First-principles data

compound & case & method & remark & net spin on the atom (in its Voronoi cell) [electrons] \\
\hline
c-elemental silicon & Ag at a substitutional site, charge -1, spin 1, about C3v symmetry, nucleus: Si with 4 Si at 2.36 Å, 7.69 Å from the atom with the most spin, mean of 6 alike & r²SCAN on HSE06 geometries & the ground state is unsure & 0.015 \\
4H-carborundum & defect pair of a C interstitial and a F interstitial, 4H polytype, charge -2, spin 1/2, about Cs symmetry, nucleus: Si with 5 C at 1.90 to 1.93 Å, 1.93 Å from the atom with the most spin & r²SCAN on HSE06 geometries & - & 0.057 \\